trigonal Mo3S3Se2Te [P3m1], substitutional phosphorus impurity at the tellurium site (P_Te), 1/4 substitution by LDA (remark: doubtful: it includes the strain energy of another functional's geometry) -> substitution energy -0.2 eV
Mg3La4Ag [P4/mmm], neutral La-on-Mg antisite (14-fold site), 32-atom cell by r2SCAN -> mean outward shift of the defect site's first shell of neighbours 0.068 Å, largest shift of a host atom 0.164 Å
tetragonal erbium cobalt silicide ErCo2Si2 [I4/mmm] by MACE-MPA-0 (machine-learned potential) -> energy of formation -0.8 eV/atom
cubic V12Al3Sn intermetallic [Fm-3] by HISS (remark: doubtful: the cell and its end members may not have kept one structure) -> energy of mixing from V3Sn and V3Al in the Pm-3n structure 35.58 meV/atom
MgZn3SSe3 [Cm] by r²SCAN+D4 -> computed band gap 2.3 eV
MnNiCu2 [I4/mmm], (100) surface, 5.3 Å film by MACE-MPA-0 (machine-learned potential) -> surface energy 1.7 J/m2
Cs2N3Cl [P4/mbm] by HSE06 -> mean electron mass 0.67 m_e
rhombohedral indium aluminum arsenide In3AlAs4 [R-3m] by optB88-vdW -> density of states within about 0.4 eV of the Fermi level 0.479 states/eV per atom
cubic Y2NiZn intermetallic [Fm-3m], (110) face, d_slab = 12.1 Å by HSE06 -> work function 3.4 eV
monoclinic hafnium zirconium nitride Hf5Zr3N2 [C2/c], neutral vacancy on the hafnium sublattice (V_Hf) (12-fold site), 40-atom supercell by PBEsol -> density of states within about 0.4 eV of the Fermi level 0.885 states/eV per atom
tetragonal Ti3NbFe2 intermetallic [P4/mmm] by HSE06 -> computed band gap 0.0 eV
VS [Pnma], (110) surface, 8.3 Å film by TM -> density of states within about 0.2 eV of the Fermi level 0.758 states/eV per atom
Nb2WCrC2 [P4mm], neutral W vacancy, 24-atom cell, from the pure elements by PET-OMat-S (machine-learned potential) -> defect formation energy 2.8 eV
LaCo3CuC [P6/mmm], B substituting for C, 1 in 6 by PBEsol -> density of states within about 0.4 eV of the Fermi level 0.968 states/eV per atom
orthorhombic AsGa4PSb2 [Amm2], neutral vacancy on the gallium sublattice (V_Ga) (next to 1 As, 1 P and 2 Sb), pure-element reservoirs, 32-atom supercell by r2SCAN (remark: doubtful) -> defect formation energy 2.7 eV
orthorhombic NbSn5 intermetallic [Pmma], neutral oxygen at an interstitial site (O_i), 24-atom supercell by HSE12s -> density of states within about 0.4 eV of the Fermi level 0.369 states/eV per atom
monoclinic Nb2NiS4Se2 [C2/m], two-dimensional crystal, 2L by rVV10 -> density of states within about 0.2 eV of the Fermi level 0.205 states/eV per atom
HfNiGe [Pnma], (100) surface, 9.7 Å film by PBEsol -> surface energy 2.5 J/m2
monoclinic Cl6Hg3Se2Zr [P2_1/c], substitutional gallium impurity at the mercury site (Ga_Hg) (site 1 of 2), 8.33% Ga-doped by M06-SX -> computed widest gap near the Fermi level 2.369 eV, computed gap between filled and empty levels 0.939 eV, net spin moment of the cell 1 μB, largest spin moment on one atom 0.280 μB
monoclinic C3Ge8Si5 [Cm] by GAM -> density of states within about 0.4 eV of the Fermi level 0.083 states/eV per atom
Fe8Al2Si [C2/m], (001) surface, 5.3 Å film by r2SCAN -> density of states within about 0.2 eV of the Fermi level 0.506 states/eV per atom, spin polarisation near the Fermi level -39.37 %, largest spin moment on one atom 2.986 μB
monoclinic BeSeTe3Zn3 [Cm] by vdW-DF3-opt1 -> mean electron mass 0.13 m_e
orthorhombic Cs3S2Se2Ta [Fmm2] by MS0 -> mean electron mass 1.02 m_e
cubic TiCo4Au intermetallic [F-43m], substitutional vanadium impurity at the titanium site, 1/4 substitution by MACE-MPA-0 (machine-learned potential) -> substitution energy 1.2 eV
tetragonal Ag2Bi2O2SSe [P4mm], substitutional phosphorus impurity at the sulfur site (P_S), 1/4 substitution by HSE06+D3(BJ) (remark: doubtful) -> net spin moment of the cell 1 μB
tetragonal scandium iron carbide ScFeC2(100) [P4/nmm], d_slab = 9.9 Å by r2SCAN -> mean distance to the nearest neighbour 1.758 Å, distance between the film's outermost nuclei 8.494 Å, shortest distance between two atoms 1.294 Å
tetragonal magnesium cadmium mercury selenide MgCd2HgSe4 [I-42m] by r2SCAN -> shear modulus (Hill average) 15.45 GPa, Young's modulus (Hill average) 42.10 GPa, elastic constant C11 62.07 GPa, elastic constant C12 44.99 GPa, elastic constant C13 45.21 GPa, elastic constant C33 63.08 GPa
MnAu4Ag [P4/mmm], (101) surface, 12.5 Å film by r²SCAN+rVV10 (remark: not the ground state; doubtful) -> spin polarisation near the Fermi level -8.88 %
cubic double perovskite CrNbO6Sr2 by MACE-MPA-0 (machine-learned potential) (remark: not the ground state) -> bulk modulus 161 GPa
L12 PtNi3 [Pm-3m], Bi substituting for Ni, 1 in 24 by r2SCAN (remark: doubtful) -> net spin moment of the cell 21.1 μB
CrMn2C [Cmcm], neutral C vacancy, 24-atom cell by r2SCAN -> mean outward shift of the defect site's first shell of neighbours 0.010 Å, largest shift of a host atom 0.056 Å
Cu3Au3Ag2In6Sn2 [Fmm2] by r2SCAN -> density 9.999 g/cm³, mean distance to the nearest neighbour 2.736 Å, lattice constant a 7.145 Å, lattice constant b 8.694 Å, lattice constant c 20.57 Å, mean distance from Au to its 9 nearest neighbours 2.907 Å